[Cu(NH₃)₂(H₂O)₄]³⁺(aq), octahedral, triplet / ωB97M-V/SMD//B3LYP-D4 with no outer waters / highest occupied molecular orbital (HOMO) energy -12.072 eV / E(LUMO) (may correspond to a diffuse state) -3.550 eV / ΔE_solv (continuum model) -1961.3 kJ mol⁻¹ / dipole moment about the center of mass 6.17 D
TiN(111), with a full layer of F in the places of the next N, recoil ejection of N from the surface, kick along the outward normal to the N atom, which has 6 N-Ti bonds to the surface and lies 2.45 Å below the highest atom, 0.93 nm² cell at 0 K, one trajectory after a recoil of 17.59 eV / r2SCAN molecular dynamics / magnetization integrated over the atomic spheres of the N at 3.53 fs 0.00 Bohr magnetons / magnetization integrated over the atomic spheres of the N at 7.41 fs 0.00 Bohr magnetons / magnetization integrated over the atomic spheres of the N at 11.01 fs 0.00 Bohr magnetons / magnetization integrated over the atomic spheres of the N at 15.86 fs 0.00 Bohr magnetons / magnetization integrated over the atomic spheres of the N at 21.78 fs 0.75 Bohr magnetons / magnetization integrated over the atomic spheres of the N at 27.89 fs 1.21 Bohr magnetons
the first transition state in the aqueous cleavage of the Si-Ge bond of SiH2(GeH3)-GeH3 (a cluster model of SiGe) by HF2⁻, 6 further explicit waters, etchant at 1 mol/L, associative path; at this point: Si-F forms / ωB97M-V/SMD//B3LYP-D4 / Wiberg bond index of the Si–Ge bond to the leaving group 0.98 / IAO charge on the central Si atom 0.46 e / IAO charge on the leaving Ge 0.20 e / Si-F Wiberg bond order (forming bond) 0.17
Ge(111) bearing one H per top Ge atom, following adsorption of 1.6 HF per nm², 1.25 nm² cell / r2SCAN+rVV10 (remark: a rebuilt layer, which a real surface needn't reach) / average Bader charge on added F atoms coordinated to 1 H -0.79 e / mean F-H bond length for added F bonded to 1 H 0.947 Å
monoclinic hafnium dioxide, lithium–tin complex (Liᵢ–Sn(Hf)), charge +1, atom: Sn with 7 O at 2.05 to 2.53 Å and 1 Li at 2.41 Å, part of the defect / HSE06 ΔSCF on r2SCAN geometries (remark: such values missed their lab check, which had only other elements) / Sn 3d XPS chemical shift vs. Sn on the Hf site (q = 0) 0.25 eV
Ru(0001)-(2×2) with 0.25 ML of O in hcp sites, C atom (in C6H8Ru; bonded to H, 2 C and Ru; one of 4 alike) of reacted (benzene)(1,3-cyclohexadiene)ruthenium (split into C6H8Ru (on O and Ru) and C6H6 (with no bond to the surface)), coverage 0.99 per nm² / RPBE ΔSCF on r2SCAN+rVV10 geometries (remark: not checked against measurements; other products may be lower) / core-level C 1s binding-energy shift (relative to C bonded to H, 2 C and Ru in gaseous Ru(C6H6)(chd), a mean over 4 such atoms, after adding the adsorbate-free surface's work function) -0.35 eV
BAs (F-43m), cleavage on the (111) plane, cut between atomic planes 2.07 Å apart, with B outermost on one side and As on the other, reconstructed in a cell of 3.38 × 5.86 Å / r2SCAN+rVV10 on r2SCAN geometries (remark: not checked against measurements; may depend on the slab's thickness) / relaxed W_sep (two-surface total, lowest-energy r2SCAN geometry found) 3.88 J/m2
surface reaction AlI₂(ads) + NiCl₂(ads) → AlClI₂(ads) + NiCl(ads) on Al-terminated Ni₂Al₃(101̄1) / RPBE//rev-vdW-DF2 (remark: close to its periodic image, so may depend on the cell's size; the barrier may be far too high, as the top wasn't joined to the reactant; no saddle, as the path falls straight to the products) / top of the proposed energy profile, referenced to the individually adsorbed reactants 0.96 eV
scission of SiCH₃* into CH₃* and Si* on an Si-terminated Mo₅Si₃(110) surface / harmonic transition-state theory on rev-vdW-DF2 (remark: this method missed its lab check on barriers; a much lower path may exist) / log10(k_f/s⁻¹) at 200 °C -2.9 / log10(k_f/s⁻¹) at 300 °C -0.2 / log10(k_f/s⁻¹) at 400 °C 1.6 / log10 of the reverse reaction rate per site in s⁻¹ at unit coverages and 300 °C 5.2
gas-phase reaction RhH(CO)₄ + CH₃CH₂OH → Rh(CH₃CH₂O)(CO)₄ + H₂ / ωB97X-D3(BJ) / first reactant's reacting Rh–H bond length 1.58 Å / Mayer bond order (MBO) of the reactive Rh–H bond in the first reactant 0.78 / q(Rh) (Hirshfeld, reactant 1) 0.16 e / length of the reacting H–O bond in the second reactant 0.96 Å / Mayer bond index for the H-O bond that reacts in the second reactant 0.98
oxygen interstitial near the heterointerface of an amorphous ZrO₂ film on amorphous Al₂O₃, 4.3 Å into the amorphous ZrO2 from interface 1, bonded to 1 O + 2 Zr at charge +2, bonded to 3 Zr at charge -2, Fermi level at the VBM of amorphous ZrO2, against O2 molecules / HISS (remark: one site in one model; its depth differs with its charge; not checked against measurements) / defect formation energy in charge state +1 -1.10 eV / defect formation energy in charge state -2 5.70 eV
amorphous In-Ga mixed oxide with a molar In-to-Ga ratio of 1:2, In atom (bonded to 5 O and 1 H; to 5 O without the defect; 1.86 Å from the defect) at interstitial H (charge -1; as H on metal; nearest metals In at 1.8 Å, In at 1.9 Å, Ga at 2.6 Å, Ga at 3.0 Å and Ga at 3.1 Å) / LAK on r2SCAN geometries (remark: such values missed their lab check, which had only other elements; a learned potential made the glass; usually not the lowest form at this charge; includes a lasting rearrangement of the glass) / C_Q(¹¹⁵In) 224 MHz